Calculated properties

Compound; Functional; Remark; Valence offset (film less substrate) [eV]; Conduction offset (film less substrate) [eV]
HfO2 (110) (Fm-3m) deposited on BN (110) (F-43m); r2SCAN+rVV10 with HSE06 band edges; -; -1.20; -1.56
TiO2 (101) (I4_1/amd) deposited on HfS2 (0001) (P-3m1); r2SCAN+rVV10 with HSE06 band edges; -; -1.58; 0.16
LaOF (100) (P4/nmm) deposited on BaPbO3 (001) (Imma); r2SCAN+rVV10 with HSE06 band edges; -; 0.31; 6.19
CuI (100) (F-43m) deposited on MgGeAs2 (001) (I-42d); r2SCAN+rVV10 with HSE06 band edges; not checked against measurements; 0.38; 1.42
P3221 SiO2(01-11) on Fm-3m RbH(110); r2SCAN+rVV10 with HSE06 band edges; -; -5.33; -1.37
Pmn21 Te2SO7(010) on C2/m MgV2O6(001); r2SCAN+rVV10 with HSE06 band edges; -; -1.59; -0.75
HgCdTe2 (001) (P-4m2) [zincblende (100)] deposited on SrHBr (001) (P4/nmm); r2SCAN+rVV10 with HSE06 band edges; -; 1.86; -2.48
P-4m2 AlGaAs2(100) [zincblende (110)] on P41212 SiO2(100); r2SCAN+rVV10 with HSE06 band edges; -; 2.84; -2.97
AgYTe2 (100) (P-42_1m) deposited on MgGeN2 (100) (Pna2_1); r2SCAN+rVV10 with HSE06 band edges; -; 1.53; -1.20
Cu2ZnGeS4 (001) (I-42m) deposited on Cs2PbCl6 (100) (Fm-3m); r2SCAN+rVV10 with HSE06 band edges; -; 1.60; 0.84
AlInP2 (001) (P-4m2) [zincblende (100)] deposited on CuBr (100) (F-43m), coincidence cell 2; DFT-HSE06; this method missed its lab check; -0.27; -0.26
P-4m2 CdZnTe2(100) [zincblende (110)] on I-42d AgAlTe2(110), fit 4; DFT-HSE06; this method missed its lab check; 0.08; -0.35
F-43m GaAs(110) on I-42d AgInS2(110); DFT-HSE06; not checked against measurements; 0.89; 0.77
Rh2O3 (100) (Pbcn) deposited on Rb2PtC2 (10-10) (P-3m1); r2SCAN+rVV10 with HSE06 band edges; -; -1.92; -0.84
InPO4 (010) (Cmcm) deposited on MgF2 (101) (P4_2/mnm); r2SCAN+rVV10 with HSE06 band edges; -; 1.60; -3.50
InGaAs2 (001) (P-4m2) [zincblende (100)] deposited on GaAs (100) (F-43m), coincidence cell 2; r2SCAN+rVV10 with dielectric-dependent hybrid r2SCAN band edges; not checked against measurements; 0.11; -0.65